First-principles data

* Na₃CrMo₂O₆ (C2/m): r2SCAN (remark: not the ground state) magnetic moment 0.2 μ_B/atom
* RbTaSBr₄ (C2): vdW-DF3-opt2 mean atomic volume 30 A^3/atom
* tantalum diselenide (TaSe₂) (R3̄m), +3% equibiaxial strain in (0001): optPBE-vdW (remark: without LO-TO splitting) highest-frequency Γ mode without LO–TO splitting 240 1/cm
* Na₂AuCoO₄ (Pm): PBEsol+U calculated energy gap 1.9 eV
* Pb₃CdTe₄ (Pmmm): r2SCAN highest Gamma-point phonon wavenumber of the calculated cell 114.3 1/cm
* ScInCaSe₃ (Cmcm): PBEsol formation energy per atom -1.3 eV/atom
* Sc₆AlN₇ (Immm), +1.6% equibiaxial strain in (001): r2SCAN (remark: without LO-TO splitting) highest-frequency Γ mode without LO–TO splitting 699 1/cm
* Mo₂ReS₅Te (Cm): LAK (remark: doubtful: it includes the strain energy of another functional's geometry) formation energy per atom -0.6 eV/atom
* Ti₂NiAu (P4mm), +2.4% (100) biaxial strain, out-of-plane dimension fixed: MACE-MPA-0 (machine-learned potential) lowest zone-center optical phonon frequency (negative if imaginary) 103.9 1/cm
* ZrFeRhGa (F4̄3m): MACE-MPA-0 (machine-learned potential) lowest zone-center optical phonon frequency (negative if imaginary) 156.4 1/cm
* SrAgZnGa (R3m): HSE06 (remark: doubtful: it includes the strain energy of another functional's geometry) formation energy per atom -0.3 eV/atom
* sodium telluride (Na₂Te) (P4/nmm): PBEsol+D3 calculated Eg^dir 1.702 eV
* magnesium scandium selenide (MgSc₂Se₄) (R3̄m): r2SCAN+rVV10 formation energy per atom -1.6 eV/atom
* KInO₂ (Pna2₁): PBEsol (remark: doubtful) direction-averaged hole mass mh (harmonic mean) 1.795 mₑ
* In7N3Sb4 (R3), at 2 GPa: HSE06 calculated energy gap 0.0 eV
* Sc₃Al₂GaN₆ (P3m1): PBEsol Debye characteristic temperature from elastic data 574.8 K
* V2SiMoC4 (P3m1), -0.5% biaxial strain in the (0001) plane: HSE06 mean atomic volume 11 A^3/atom
* Ca₂Si₃GeO₁₀ (P1̄): PBEsol mean atomic volume 10 A^3/atom
* CdSnSeO₆ (P312): PBEsol lowest zone-center optical phonon frequency (negative if imaginary) 100.6 1/cm
* Li₃Co₄Ni₂Ge₃ (Imm2): PBEsol density of states N(E) averaged over approximately EF ± 0.4 eV 0.451 states/eV per atom, VRH shear modulus G 98.39 GPa, E_VRH 246.8 GPa, highest Gamma-point phonon wavenumber of the calculated cell 504.2 1/cm, formation energy referenced to the Fm3̄m phases of LiCo₂Ge and LiNi₂Ge -13.94 meV/atom, isotropic Poisson ratio (VRH) 0.254
* Ca₂LaNbO₆ (I4/m): MACE-MPA-0 (machine-learned potential) formation energy per atom -3.0 eV/atom
* TiSeTe (F4̄3m): LAK density of states N(E) averaged over approximately EF ± 0.4 eV 0.398 states/eV per atom
* CaCd₃ZnTe₅ (R3m): PET-OMat-S (machine-learned potential) mean atomic volume 36 A^3/atom
* Zr₃FeO (Pm3̄m): LDA (remark: not the ground state) calculated energy gap 0.0 eV